Computed values

* HfRu(100) on barium stannate (100), coincidence cell 2: r2SCAN+rVV10 shortest distance across the interface 2.00 Å, interface dipole Δ 1.28 eV
* P42/mnm CrO2(100) on Fm-3m Pd(110), fit 2: r2SCAN+rVV10 shortest distance across the interface 2.03 Å, contact potential difference Φ(CrO2) − Φ(Pd) 1.78 eV